Calculated properties

tetragonal Pr2MgNi2 [P4/mbm] | r2SCAN, from the Fermi surface | mean intraband plasma frequency: 3.20 eV
orthorhombic Sr4In3Ge [Amm2] | r2SCAN, from the Fermi surface | mean intraband plasma frequency: 0.50 eV
rhombohedral Zr2B [R-3m] | r2SCAN, from the Fermi surface | mean intraband plasma frequency: 3.67 eV
orthorhombic Sr3ReN4 [Fmm2] | r2SCAN, from the Fermi surface | mean intraband plasma frequency: 2.57 eV
Cu2Sb-type MnAlGe [P4/nmm] | r2SCAN+rVV10, from the Fermi surface | mean intraband plasma frequency: 3.62 eV
hexagonal Bi2Ta3S6 [P63/mcm] | r2SCAN, from the Fermi surface | mean intraband plasma frequency: 2.48 eV
orthorhombic MgPt2Ge [Cmcm] | r2SCAN+rVV10, from the Fermi surface | mean intraband plasma frequency: 5.02 eV
V3S [P42/nbc] | r2SCAN, from the Fermi surface | mean intraband plasma frequency: 1.87 eV
orthorhombic CuHg2Te3 [Imm2] | r2SCAN+rVV10, from the Fermi surface | mean intraband plasma frequency: 3.20 eV
orthorhombic Ba4Zn3Ga [Pmm2] | r2SCAN+rVV10, from the Fermi surface | mean intraband plasma frequency: 2.44 eV
rhombohedral Zr2Al4C5 [R-3m] | r2SCAN, from the Fermi surface | mean intraband plasma frequency: 2.32 eV
In2SbSe [P4/mmm] | r2SCAN+rVV10, from the Fermi surface | mean intraband plasma frequency: 5.85 eV